First-principles data

| Crystal | Symmetry | System | Method | Remark | Result |
|---|---|---|---|---|---|
| free-standing 4-cation-layer film of hexagonal P-3m1 La2O3 with (0001) faces | - | 2 oxygen atoms added as peroxide on each side per 53 Å² cell, 2×2 in-plane supercell, Miller indices from a 3.9×3.9×6.1 Å cell | one-shot HSE06 on r2SCAN+rVV10 orbitals and geometries | not checked against measurements; the k-mesh can miss a band edge | IP (average of both sides) 6.21 eV; electron affinity averaged over both surfaces 0.93 eV; computed energy band gap (counting any surface states) 5.3 eV |
| amorphous Si2N2O with 1.7 NH2, 3.4 OH and 3.4 NH per nm², after adsorbing 6.8 HCl per nm² | - | reaction HCl(g) → HCl(surface, split or whole), 1.18 nm² cell | RPBE//r2SCAN+rVV10 | not checked against measurements; a rebuilt layer, which a real surface needn't reach; its edge-sharing tetrahedra may be unusually reactive; one patch of a glass that a learned potential made; the starting surface has a lower form | avg. reaction energy, zero to current coverage -0.65 eV; average reaction energy from 5.1 per nm² to this coverage -0.27 eV |
| reaction Si2H6* → 2 SiH3* on Si-terminated NbSi2(10-12) precovered with 6.5 Br per nm² | - | 1.53 nm² surface supercell | rev-vdW-DF2 | this method missed its lab check on clean surfaces' barriers; the surface itself rearranges; the layer rearranges into a higher form than its reference, and a lower one may exist; only an estimate, as no saddle converged | activation energy of the reverse reaction from the separately adsorbed products 1.90 eV; E_a,app (from the gas-phase reactant) 1.27 eV |
| free-standing Hf0.5Zr0.5O2 slab (parent phase: polar orthorhombic Pca21, orientation: (011), cation layers: 8) | - | [001] polar axis, layer-by-layer Hf/Zr ordering, biaxial strain ε = -1.5%, adsorbate-free | PBEsol on r2SCAN+rVV10 geometries | not checked against measurements | energy of the equally strained parent crystal relative to the unstrained bulk monoclinic (P21/c) phase 69.8 meV per cation |
| planar-constrained hexagonal h-BeO with 25% of the cations replaced by Zn | - | fully relaxed, single Be36Zn12O48 SQS | r2SCAN+rVV10 | - | CN_eff(Be) 3.0; average bond length l_av of Be 1.576 Å; CN_eff(Zn) 3.3; average bond length l_av of Zn 1.883 Å; CN_eff(O) 2.5; average bond length l_av of O 1.593 Å |
| bare RuO2(110) | - | ordered monolayer of the carboxylic acid C5H10O2 (R-COOH → RCOO* + H*, R = butyl, H* on a surface anion) | optB88-vdW on rev-vdW-DF2 geometries | this kind of calculation missed its lab check; r2SCAN+rVV10's magnetism here may be an artefact; at one density or more, not every molecule is bonded to the surface; at one density or more, protons moved, so the layer isn't quite the equation's product; at one density or more, without spin, though the layer may be magnetic | molecular areal density of lowest energy per molecule (candidates 2.55, 3.4 and 5.1) 2.55 molecules/nm² |
| initially bare NiSi(010), in the setting Pnma, whose b is the shortest axis, after adsorbing 7.1 N per nm² | - | removal of one surface atom as Ni(g), 1.13 nm² cell | RPBE//r2SCAN+rVV10 | not checked against measurements; a rebuilt layer, which a real surface needn't reach; an upper bound; the starting surface has a lower form | lowest removal energy found among the sites, with any ligands supplied by the surface 5.63 eV |
| Au | No. 225 | self-supporting film (orientation (111), thickness 1.19 nm), slab of 5 atomic layers, ordered N adlayer (6.8 atoms/nm²) on the top surface | PBEsol on rescaled r2SCAN geometries | - | electronic density of states D(E_F) per atom of the conducting material 0.326 states/(eV atom) |
| OH-terminated m-ZrO2(-111) (4.5 bridging OH nm⁻²) | - | C atom (bonded to 3 H and C; one of 4 alike) of intact adsorbed Si(OEt)4, adsorbate coverage of 0.75 per nm² | HSE06 ΔSCF on r2SCAN+rVV10 geometries | not checked against measurements; a bond of the surface opens | C 1s core-level shift (CLS) relative to C bonded to 3 H and C in gas-phase Si(OEt)4 -0.44 eV |
| isolated Sr atom on free-standing monolayer 1H-MoS2 containing a tilt grain boundary of misorientation angle 21.8° made of 5- and 7-membered rings with S-S homoelemental bonds | - | - | rev-vdW-DF2 on r2SCAN+rVV10 geometries | not checked against measurements | through-plane migration barrier across the sheet from the landing site 4.51 eV |
| β-Si3N4(10-10) with NH2 and NH coverages of 4.5 and 4.5 nm⁻² | - | band of the bend of NH bonded to Hf and Si (one mode per cell) at the reacting site after the step N-H* + HfCl4 → N-HfCl3* + HCl, 1.3 nm² supercell | r2SCAN+rVV10 | such values missed their lab check in r2SCAN+rVV10; the product may have lower forms | harm. freq. 1018 cm^-1 |
| Al_W–V_Se complex in free-standing monolayer 2H-WSe2 | - | - | r2SCAN+rVV10 | not checked against measurements | formation energy when neutral (from fcc Al, bcc W and solid Se) 4.14 eV |
| Al2O3/In0.5Ga0.5As(001) stack (As-terminated substrate) | - | As atom (bonded to 1 As at 2.47 Å, 1 Ga at 2.51 Å and 2 In at 2.65 to 2.68 Å; bonded to the added As; 6.8 Å into the In0.5Ga0.5As from the interface) at As on Ga's site with added H (charge +1; 8.8 Å into the In0.5Ga0.5As from the interface) in a stack | PBEsol ΔSCF on HSE06 geometries | atoms' shifts narrowly missed their lab check; one small model of the interface; the alloy is an ordered stand-in | As 3d binding energy shift referenced to the average in the interior of defect-free In0.5Ga0.5As 0.53 eV; initial-state contribution to the As 3d core-level shift relative to the mean line position inside defect-free In0.5Ga0.5As 0.59 eV; As 3d core-level shift due to final-state screening, measured from the interior average of the In0.5Ga0.5As with the defect absent -0.06 eV |
| BN | No. 216 | N-on-B antisite, N↑ − N↓ equivalent to 1 μB at q = +1 and 0 μB at q = 0 | r2SCAN | such barriers missed their lab check, and real ones can be far lower | activation barrier for capture of an electron at charge +1, Marcus model 0.82 eV; classical hole-capture energy barrier from the crossing of the configuration-coordinate curves, initial charge 0 0.58 eV; Marcus activation energy for hole capture by the defect in charge state 0 0.56 eV |
| amorphous In-Ga oxide (In:Ga = 1:1) | - | O atom (bonded to 3 Ga; 2.34 Å from the defect) at an O vacancy with one H 3.2 Å away (charge -1; as H on metal; the missing O was bonded to 1 In and 2 Ga; the metals nearest to the vacant site are In at 1.7 Å, Ga at 1.7 Å, Ga at 2.2 Å, Ga at 2.6 Å and Ga at 3.5 Å) | LAK on r2SCAN geometries | such values missed their lab check; a learned potential made the glass; metals trap two of the electrons, and in HSE06 such forms are almost never as stable as charge +1; includes a lasting rearrangement of the glass | electric quadrupole coupling constant C_Q of the O-17 nucleus 5.56 MHz |
| sixfold-coordinated site on the α-AlF3 (01-12) surface | - | reaction Al* + 3 F* + H2(g) → Al vacancy + AlHF2(g) + HF(g) at a top Al atom (originally bonded to 6 F), surface unit cell of 1.92 nm² | RPBE//r2SCAN+rVV10 | r2SCAN+rVV10 missed its lab check on which materials etch | energy of the overall reaction per atom removed 4.75 eV |
| dissociation of adsorbed CH3CCH2N(CH3)CH3 into adsorbed N(CH3)2 and CH3CCH2 on the Al-terminated Ni2Al3(10-11) surface | - | - | optB88-vdW//rev-vdW-DF2 | not checked against measurements | ΔE_r (each adsorbed species calculated separately) -0.62 eV |
| Ga vacancy near the GaN(1-100)/SiO2 interface | - | 6.2 Å into the GaN from interface 2, at a site bonded to 4 N, Fermi level at the VBM of GaN, against α-Ga | r2SCAN | one site in one model; a broken-symmetry spin state; not checked against measurements | E_form(q = +1) 7.37 eV |
| parallel-plate capacitor of wurtzite-type Al0.67Sc0.33N(0001) with both Mo(110) plates grounded | - | 8 cation planes thick, ordered alloy with zigzag chains of the rarer cation, bcc Mo strained to fit the film, abrupt single-domain model, with Nb in place of the metal of the electrode's first plane at its top interface, polarized toward the top interface, at the interface that the polarization points toward | r2SCAN+rVV10 | not checked against measurements | out-of-plane separation Δz between the film's outermost cations and the electrode's terminating plane 2.77 Å; vertical buckling in the electrode's terminating layer at the interface 0.46 Å; area-normalized Bader charge of the adjacent half-electrode -1.59 e/nm²; mean N Bader charge (outermost N sites of the film) -2.23 e; z(outermost N) − z(outermost cations) in the film (z pointing outward) -0.40 Å |
| decomposition of adsorbed SiF3I to adsorbed SiF2I and adsorbed F on silicon-terminated HfSi(210) (indexed with b < c < a) | - | - | harmonic transition-state theory on optB88-vdW//rev-vdW-DF2 | the same calculation in rev-vdW-DF2 missed its lab check on barriers; only an estimate, as no saddle converged | log₁₀ of the forward rate constant k_f (s⁻¹) at 200 °C 7.2; log₁₀ of the forward rate constant k_f (s⁻¹) at 300 °C 8.0; log₁₀ of the forward rate constant k_f (s⁻¹) at 400 °C 8.5; log10(k_rev/s⁻¹) at 300 °C, per site at unit coverages -5.4; log₁₀ of the surface reaction probability per collision from the gas phase at 300 °C -1.9 |
| amorphous SiO2 with 4.1 OH per nm² | - | reaction O-H* + O-SnBr3* → (O)2SnBr2* + HBr (later ligand exchange; following O-H* + SnBr4 → O-SnBr3* + HBr; the grafted Sn is bonded to one O of the surface), 1.45 nm² cell | ωB97M-V//r2SCAN+rVV10 with a CCSD(T) cluster correction | r2SCAN+rVV10 missed its lab check on barriers; one patch of a glass that a learned potential made | activation energy barrier (E_a) 1.34 eV; reverse barrier from the adsorbed products 0.51 eV; overall kinetic barrier for reaction and desorption (largest cumulative climb between any state and a later one) 1.34 eV |
| a shorted capacitor of polar (Pca21) HfO2 (001) between Si-ended WSi2(001) electrodes | - | 8 cation planes thick, tetragonal WSi2 strained to fit the film, abrupt single-domain model, polarization counted from cubic fluorite, polarized from bottom to top, with one O moved from the film's outermost layer into the electrode at the top interface, one per 52 Å², neutral cell, planes counted from the interface that the polarization points away from | r2SCAN+rVV10 | not checked against measurements | Fermi-level-referenced band shift from the defect at cation plane 7 -0.72 eV; Fermi-level-referenced band shift from the defect at cation plane 8 -0.44 eV |
| Fe substituting for Te in free-standing monolayer 2H-MoTe2 | - | - | dielectric-dependent range-separated hybrid r2SCAN | - | stable charge state at midgap Fermi level 0.00 e; q_max (stable charge states) 1 e; minimum stable charge state -1 e |
| corundum (Al2O3) | - | defect pair of Hf incorporated on the Al sublattice and La incorporated on the Al sublattice, charge 0, spin 1/2, about C3 symmetry, nucleus: La with 9 O at 2.16 to 2.98 Å, part of the defect, 3.0 Å from the atom with the most spin | DD-PBE0 on HSE06 geometries | hardly checked against measurements for such a metal; the isotropic part lacks core polarization | A_iso(¹³⁹La) 19.3 MHz; ¹³⁹La dipolar hyperfine term A_dip (A∥ = A_iso + 2A_dip) 4.57 MHz |
| Zn/Hf co-substituted Al0.67Sc0.33N in the layered hexagonal phase, kept flat, with cation-site fractions of 8.33% and 8.33%, respectively | - | fully relaxed, single Al24Sc16Hf4Zn4N48 SQS | LDA | not checked against measurements | a lattice parameter 3.451 Å; c 4.318 Å |
| parallel-plate capacitor of wurtzite-type AlN(0001) with both Al(111) plates grounded | - | 8 cation planes thick, fcc Al strained to fit the film, abrupt single-domain model, polarized from bottom to top, with one N vacancy in the layer of cation plane 7 from the bottom, one per 58 Å², neutral cell, planes counted from the interface that the polarization points away from | r2SCAN+rVV10 | not checked against measurements; an electrode reconstructed | out-of-plane polar displacement of cations relative to anions in cation layer 7 0.63 Å; out-of-plane polar displacement of cations relative to anions in cation layer 8 0.68 Å |
| CoSi2 | No. 225 | interstitial B atom, B_Co plus the kicked-out Co atom, p_B2H6 = p_H2 = 1 bar, competing compounds not considered | r2SCAN | not checked against measurements; the lowest interstitial has a host atom off its site, which may take a high barrier to reach; in the undisturbed crystal it would dissolve less, bind to vacancies much more strongly and perhaps move faster | log10 of the equilibrium concentration of dissolved B in atoms per host atom at 100 °C -3.4 |
| CHC(O)CO* → CHC(C)O* + O* on Ir(100) | - | - | RPBE//rev-vdW-DF2 | not checked against measurements | ΔE_r (each adsorbed species calculated separately) 0.00 eV |
| decomposition of SiH2I2* to SiH2I* + I* over Co/Si-terminated CoSi(100) in the presence of preadsorbed atomic chlorine (8.5 atoms/nm²) | - | 1.17 nm² surface supercell | RPBE//rev-vdW-DF2 | the surface itself rearranges; the layer rearranges into a higher form than its reference, and a lower one may exist; the saddle has no imaginary mode on a rigid slab; the barrier may be too low, as DFT didn't follow the whole path | activation energy of the reverse reaction from the separately adsorbed products 0.87 eV |
| Al3Ti | I4/mmm | free-standing 1.06 nm diameter [001] nanowire, D022 structure, 48 atoms per repeat, as Al36Ti12 | PBEsol on rescaled r2SCAN geometries | partly reconstructed from the ideal cut; functionals differ widely on its moments | maximum magnetic moment per atomic site 0.42 Bohr magnetons; minimum local magnetic moment (negative if antiparallel to the largest) -0.04 Bohr magnetons; net magnetic moment per 48-atom cell (sum of atomic moments) 2.14 Bohr magnetons |
| vitreous Y2Si2O7 | - | reaction Si-O + HF → Si-F + H-O of one molecule with one Si-O bond, one representative site, d(Si–O) = 1.67 Å, ∠Si–O–Si = 123°, attacked Si bound to 4 O, leaving O to 2 Si | PBE0-D3(BJ) on r2SCAN+rVV10 geometries | not checked against measurements; a learned potential made the glass; the search is unsure in glasses with a metal | energy of the pre-reaction complex relative to the gas-phase molecule and the bare glass -0.90 eV |
| reaction Ru(C6H6)(chd)* → Ru(chd)* + C6H6* on Al/Ru-terminated RuAl(110) | - | chd: 1,3-cyclohexadiene | harmonic transition-state theory on r2SCAN+rVV10//rev-vdW-DF2 | the same calculation in rev-vdW-DF2 missed its lab check on barriers; the path may rise further; only an estimate, as no saddle converged; the slab's lower magnetic state isn't used | log₁₀ of the forward rate constant k_f (s⁻¹) at 200 °C -0.1; log₁₀ of the forward rate constant k_f (s⁻¹) at 300 °C 1.9; log₁₀ of the forward rate constant k_f (s⁻¹) at 400 °C 3.4; log10(k_rev/s⁻¹) at 300 °C, per site at unit coverages -19.0; log₁₀ of the surface reaction probability per collision from the gas phase at 300 °C -4.6 |